When the band of the O-H stretch of weakly hydrogen-bonded OH bonded to two Al (mixed with the O-H stretch of hydrogen-bonded OH bonded to two Al; one mode per cell) at the reacting site before the step O-H* + O-MoF5* → (O)2MoF4* + HF (earlier: MoF6 binds at O-H and loses F as HF) on hydroxylated α-Al2O3(0001), with 15.3 bridging OH per nm² (1.4 nm² cell) is calculated with r²SCAN+rVV10 (remark: such values missed their lab check in r2SCAN+rVV10), the harmonic frequency ω is 3795 cm^-1 and the harmonic wavenumber after deuteration (H → D) is 2762 cm^-1. When the H-Sn pair (H_i–Sn_Hf) in m-HfO2 (charge -1, C1 symmetry, local vibrational mode: the highest of 3) is calculated with PBEsol at r²SCAN's lattice, the harmonic frequency ω is 1363 cm^-1. We ran DFT (r2SCAN) on Te on Si's site next to interstitial N in diamond cubic Si [Fd-3m] (charge +1, Cs symmetry, local vibrational mode: the 3rd highest of 3, mostly of atoms other than the defect's N) and found that its harmonic frequency ω is 599 cm^-1, its vibrational wavenumber in the harmonic approximation using a cell with 64 sites and a single k point is 602 cm^-1, its harmonic frequency ω with nitrogen-15 substituted for the defect's nitrogen-14 atom is 598 cm^-1 and its harmonic vibrational frequency with silicon-30 substituted for silicon-28 at a site 1.76 Å from the defect's nitrogen atom is 589 cm^-1. We ran ωB97X-D3(BJ) on gaseous CuHF⁻ (singlet, anion of: fluorohydridocopper) and found that its harmonic vibrational frequency of mode 1 of 4 (ascending order) is 485 cm^-1, its harmonic vibrational frequency of mode 2 of 4 (ascending order) is 492 cm^-1, its harmonic vibrational frequency of mode 3 of 4 (ascending order) is 495 cm^-1 and its harmonic vibrational frequency of mode 4 of 4 (ascending order) is 1730 cm^-1. When the band of the antisymmetric C-H stretch of CH2 bonded to C and N (the lower in wavenumber of 2 such; one mode per cell) at the reacting site after the step O-H* + Hf(NEtMe)4 → O-Hf(NEtMe)3* + HNEtMe on α-cristobalite SiO2(101) surface with 4.9 single silanol groups per nm² (cell area 1.6 nm²) is calculated with r²SCAN+rVV10 (remark: such values missed their lab check in r2SCAN+rVV10; the product may have lower forms), the harmonic frequency ω is 2944 cm^-1, the anharmonic frequency (Morse estimate) is 2806 cm^-1 and the harmonic wavenumber after deuteration (H → D) is 2180 cm^-1. We ran r²SCAN+rVV10 on the band of the symmetric Hf-Cl stretch of Cl bonded to Hf (one mode per cell) at the reacting site after the step Ge-H* + HfCl4 → Ge-HfCl3* + HCl on H-terminated Ge(100)-(2×1) (one H per dimer atom) (cell area 1.3 nm²) (remark: the product may have lower forms) and found that its harmonic frequency ω is 380 cm^-1 and its harmonic wavenumber after deuteration (H → D) is 380 cm^-1. We ran RPBE at r²SCAN's lattice on the C-Al pair (C_Si–Al_Si) in 4H-SiC (4H polytype, charge -1, C1 symmetry, local vibrational mode: the highest of 3, mostly of atoms other than the defect's C, in a phonon gap) (remark: its lab check passed, but had no case like this) and found that its harmonic frequency ω is 711 cm^-1. When an interstitial H atom (H_i) in beta-Si3N4 (charge -1, Cs symmetry, local vibrational mode: the 3rd highest of 3, a bend or wag of H across its bonds to Si and Si) is calculated with PBEsol at r²SCAN's lattice, the harmonic frequency ω is 1393 cm^-1.